We ran DFT (r2SCAN) on a dilute Ag solute in VCr2C [Cmcm] (remark: it replaces V; with a chemical potential of -1.2 eV for the replaced atom) and found that its ΔH_sol (elemental solute reference) is 2.15 eV. We ran r2SCAN with HSE06 band edges on sulfur-site nitrogen in Cu2CdSiSeS3 [Cm] (site 2a at 0.89 0 0.74) (remark: further charges may be stable) and found that its zero-phonon energy for electron capture at a centre of charge 0 is 1.39 eV, its reorganisation energy λ for electron capture by a centre of charge 0 is 0.18 eV, its mean phonon energy of the q → q − 1 electron-capture transition with q = 0 is 46 meV, its classical activation energy for non-radiative electron capture by a centre of charge 0 is 2.05 eV, its vertical emission energy for radiative electron capture by the 0 state is 1.21 eV and its emission linewidth at 300 K for electron capture by the 0 charge state is 0.25 eV. When a zirconium vacancy adjacent to zirconium-site germanium in monoclinic ZrO2 is calculated with hybrid DFT (HSE06) (remark: Ge_Zr–v_Zr(-6) may not be converged), the μ_spin(q = -6) is 0 μB. When zinc-site aluminum in ordered Cd0.2Zn0.8Te0.8S0.2 [Imm2] (site 4d at 0 0.41 0.05, in the growth that favours it most) is calculated with r2SCAN+rVV10 with HSE06 band edges, the defect formation energy ΔH_D,q (q = +1, E_F = E_V) is -0.53 eV, the defect formation energy ΔH_D,q (q = 0, E_F = E_V) is 1.46 eV and the defect formation energy ΔH_D,q (q = -1, E_F = E_V) is 3.51 eV. When the (001) surface of BaIn2Te2S2 [Cccm] (ending in half a plane of Ba over Te) is calculated with r2SCAN+rVV10, the average surface formation energy is 0.45 J/m^2, the occupied surface-state energy referenced to the valence band top is 0.25 eV and the mean surface stress (f_xx + f_yy)/2 (tension positive) is 0.1 N/m. When the WRu3 (010) surface [Pmmn] (top layer 2 Ru, then WRu) is calculated with DFT (r2SCAN), the work function is 4.42 eV. We ran DFT (r2SCAN) on the ScRh3Ga2 (10-10) surface [P-3m1] (top layer RhGa, then ScRh) and found that its work function is 4.34 eV. We ran DFT (r2SCAN) on a dilute Ta solute in L12 Ni3Pt (remark: it replaces Ni) and found that its solution enthalpy at the solid solubility limit is 0.71 eV, its volume change is 6.8 Å³ per solute atom and its μ_solute is -0.1 μB. When Fe on C's site in 4H-SiC [P63mc] (site 2a at 0 0 0.19, in the growth that favours it most) is calculated with r2SCAN with HSE06 band edges, the defect formation energy at mid-gap is 5.47 eV. We ran DFT (r2SCAN) on the (100) surface of YInO3 [Pnma] (ending in 2 O over YO) and found that its outward displacement of the outermost O atoms relative to the slab centre is -0.31 angstrom. When interstitial H in X2-Y2SiO5 [C2/c] (in the growth that favours it most) is calculated with r2SCAN with HSE06 band edges, the defect formation energy ΔH_D,q (q = +1, E_F = E_V) is -2.23 eV and the defect formation energy ΔH_D,q (q = -1, E_F = E_V) is 6.13 eV. When the (110) surface of Ta3Cr3C [Fd-3m] (ending in Ta2Cr3C over Cr) is calculated with DFT (r2SCAN), the work function is 4.26 eV. We ran DFT (r2SCAN) on an oxygen vacancy adjacent to hafnium-site lanthanum in monoclinic HfO2 and found that its (+2/+1) level relative to the valence band maximum is -0.62 eV, its (+1/0) level relative to the valence band maximum is 3.17 eV, its (0/−1) level relative to the valence band maximum is 3.87 eV and its (−1/−2) level relative to the valence band maximum is 4.64 eV. We ran DFT (r2SCAN) on the MgPdF6 (10-11) surface [R-3] (top layer half a plane of Mg, then F) and found that its surface energy is 0.77 J/m^2. When the carbon self-interstitial in cubic diamond (C) is calculated with r2SCAN with HSE06 band edges, the emission linewidth at 300 K for electron capture by the +1 charge state is 0.34 eV. We ran r2SCAN with HSE06 band edges on cadmium-site lithium in chalcopyrite CdSiAs2 (in the growth that favours it most) and found that its defect formation energy at mid-gap is 0.06 eV. When the (10-2) surface of SbAs3Te6 [P21/m] (ending in Te over SbTe, from the bulk band edges) is calculated with r2SCAN+rVV10, the electron affinity χ is 4.32 eV. We ran r2SCAN with HSE06 band edges on a hydrogen vacancy in K2Sn(NH2)6 [R-3] (site 18f at 0.04 0.76 0.3) and found that its luminescence band width at 300 K for capture of a hole by the defect with charge -1 is 0.59 eV. We ran PBE0 on Sb on Sn's site next to Zn on Sn's site in rutile SnO2 [P42/mnm] and found that its pair binding energy ((Sb_Sn-Zn_Sn)[+2] formed from Sb_Sn[+1] + Zn_Sn[+1], positive = bound) is -0.21 eV, its pair binding energy ((Sb_Sn-Zn_Sn)[+1] formed from Sb_Sn[+1] + Zn_Sn[0], positive = bound) is 0.22 eV, its pair binding energy ((Sb_Sn-Zn_Sn)[0] formed from Sb_Sn[+1] + Zn_Sn[−1], positive = bound) is 0.73 eV and its pair binding energy ((Sb_Sn-Zn_Sn)[−1] formed from Sb_Sn[+1] + Zn_Sn[−2], positive = bound) is 1.02 eV. When Zr3TeCl7 [P3m1] is calculated with r2SCAN+rVV10, the nearest-neighbour Zr–Cl distance is 2.54 angstrom and the nearest-neighbour Zr–Te distance is 2.82 angstrom. When interstitial H in Nb2S9 [P-1] is calculated with hybrid DFT (HSE06), the (+1/0) level relative to the valence band maximum is 0.54 eV, the (+1/0) level's depth below the conduction band minimum is 1.50 eV, the (0/−1) level relative to the valence band maximum is 0.65 eV and the (0/−1) level's depth below the conduction band minimum is 1.40 eV. When the (001) surface of YMg10Ag2 [Fmmm] (ending in half a plane of Mg over 2 Mg and 2 Mg) is calculated with DFT (r2SCAN), the outward displacement of the outermost Mg atoms relative to the slab centre is -0.48 angstrom. We ran hybrid DFT (HSE06) on GeAs [R3m] and found that its calculated E_g (1L) is 1.95 eV. When the (0001) surface of SrCaCu2As2 [P-3m1] (ending in half a plane of Sr over CuAs) is calculated with DFT (r2SCAN) (remark: The ionisation energy lies outside the usual range, so it may be wrong), the surface energy is 1.09 J/m^2. We ran hybrid DFT (HSE06) on a random alloy of AgInxGa1−xSe2 (x = 0.375) [I-42d] and found that its calculated band gap E_g is 1.22 eV. We ran r2SCAN with HSE06 band edges on an indium antisite on the sulfur site in AuInS [P21/c] (in the growth that favours it most) (remark: further charges may be stable) and found that its defect formation energy ΔH_D,q (q = +3, E_F = E_V) is -0.15 eV, its defect formation energy ΔH_D,q (q = +2, E_F = E_V) is 0.54 eV, its defect formation energy ΔH_D,q (q = +1, E_F = E_V) is 1.34 eV, its defect formation energy ΔH_D,q (q = 0, E_F = E_V) is 2.39 eV, its defect formation energy ΔH_D,q (q = -1, E_F = E_V) is 3.51 eV and its defect formation energy ΔH_D,q (q = -2, E_F = E_V) is 5.05 eV. When the SrGa2Si2O8 (010) surface [P21/c] (top layer O (out of 3 O), then GaSiO2, 2 O (out of 3 O) and O) is calculated with DFT (r2SCAN), the outward displacement of the outermost O atoms relative to the slab centre is -0.66 angstrom. We ran DFT (r2SCAN) on the Gd3NbO7 (011) surface [C2221] (top layer O, then O and O) and found that its outward displacement of the outermost O atoms relative to the slab centre is 0.01 angstrom. When a (001) slab of euclase (BeAlSiO4(OH)) (top layer H, then O, from the bulk band edges) is calculated with DFT (r2SCAN), the electron affinity χ is 1.69 eV. When the (001) surface of YSc2 [C2/m] (ending in Y over Sc) is calculated with DFT (r2SCAN), the half the trace of the surface stress tensor (tensile positive) is 0.5 N/m. When Mn2Se2S [R-3m] is calculated with r2SCAN+rVV10, the E_exf is 22.7 meV/Å², the per-atom exfoliation energy is 50 meV atom⁻¹, the density of states D(E_F) of the free-standing layer is 0.27 per eV per atom and the work function of the layer is 5.66 eV. We ran hybrid DFT (HSE06) on Li on Mg's site in MgP2O6 [C2/c] (site 4c at 0.25 0.25 0) (remark: further charges may be stable) and found that its (0/−1) level relative to the valence band maximum is 0.88 eV and its (0/−1) level's depth below the conduction band minimum is 6.86 eV.